Computed values

At the r²SCAN+rVV10 level, a CuInP2S6-type monolayer of CuBiP2Se6 (in a form with the mobile ion in the middle plane, moved towards the phosphorus, on the polar form's lattice) (remark: not checked against measurements) shows an energy difference ΔE vs. the polar structure of 93.13 meV per 10-atom cell.
At the r²SCAN+rVV10 level, single-layer CuBiP$_{2}$S$_{6}$ with the CuInP$_{2}$S$_{6}$ structure (second-lowest form kept from a search in a 2×1 cell, on the polar form's lattice, space group P21) (remark: not checked against measurements; only roughly relaxed, and may have returned to the polar or another known form) shows an energy difference ΔE vs. the polar structure of 38 meV per 10-atom cell, a magnitude of the vacuum-level offset between its two sides of 0.00 V and an out-of-plane distance Δz between the two surface atomic planes of 4.28 Å.